- Ca2Zn4GeSi3 in C222, In incorporated on the Si sublattice (5-fold site), on 1 of 9 sublattice sites: LDA (remark: doubtful: it includes the strain energy of another functional's geometry) substitution energy E_sub 0.59 eV
- Mg2Pd3Sn2 in R3m, (11-20) surface, 9.0 Å film: r²SCAN vacuum work function 4.22 eV
- ordered Mg0.5Zn0.5S in Pmn2_1, (100) slab, 11.7 Å thick film: HSE06 theoretical electronic band gap 4.04 eV
- AuAsTe in C2/m, (001) slab, 6.6 Å thick film: HSE06 EA 4.25 eV
- YPdZn4 in F-43m, Fe incorporated on the Pd sublattice, on 1 of 4 sublattice sites: r²SCAN cell length a 7.272 angstrom, doped-site bond distance d_avg, averaged over the 16 nearest neighbours 3.012 angstrom, relative variation of the volume per atom -0.824 %
- Sr5O4 in I4/m, W incorporated on the Sr sublattice (5-fold site), on 1 of 20 sublattice sites: r2SCAN+D3(BJ) theoretical energy gap between occupied and unoccupied states 0.000 eV
- Hf2C in R-3m, (10-11) surface, 11.1 Å film: r²SCAN vacuum work function 3.25 eV
- Rb2PuCl6 in P-3m1, (10-10) slab, 12.5 Å thick film: GGA-PBEsol surface energy γ 0.09 J m-2